DFT results

β-Si3N4(0001) with 6.0 NH2 and 6.0 NH per nm², band of the antisymmetric N-C stretch of CH3 bonded to N (one mode per cell) at the reacting site after the step N-H* + SiMe3(NMe2) → N-SiMe2(NMe2)* + CH4, 1.5 nm² cell
functional: rev-vdW-DF2
remark: such values missed their lab check in r2SCAN+rVV10; the product may have lower forms
harmonic wavenumber: 1160 cm-1

TiN(001)/monoclinic HfO<sub>2</sub>(010)/TiN(001) capacitor with excess oxygen (7.5 atoms/nm²), N atom (bonded to 6 Ti at 2.08 to 2.25 Å; 2.8 Å from the defect's centre; 4.4 Å into the electrode from the electrode's other outer plane) at an N vacancy (4.4 Å into the electrode from the electrode's outer plane) in a stack
functional: r²SCAN ΔSCF
remark: atoms' shifts narrowly missed their lab check; one small model of the interface
core-level N 1s binding-energy shift (relative to the same atom without the defect): -0.05 eV

ordered Ga<sub>0.875</sub>Al<sub>0.125</sub>As [F-43m], Ba on the Ga site (Ba<sub>Ga</sub>), ordered-alloy host, Wyckoff position 24g, coordinated by 4 As atoms (mean bond length 2.46 Å)
functional: DFT (r2SCAN)
distance from the Ba atom to its nearest neighbour, As (charge +1): 2.90 Å
displacement of the Ba atom from the lattice site (charge +1): 1.10 Å
distance from the Ba atom to its nearest neighbour, As (charge 0): 2.93 Å
displacement of the Ba atom from the lattice site (charge 0): 0.95 Å
distance from the Ba atom to its nearest neighbour, As (charge -1): 2.97 Å
displacement of the Ba atom from the lattice site (charge -1): 0.91 Å

reaction MoO2(acac)2* + H* → MoO2(acac)* + Hacac* on Mo(111), Hacac: acetylacetone (enol), acac: acetylacetonate
functional: RPBE//rev-vdW-DF2
remark: probably too high; only an estimate, as no saddle converged
activation barrier from the separately adsorbed reactants: 1.15 eV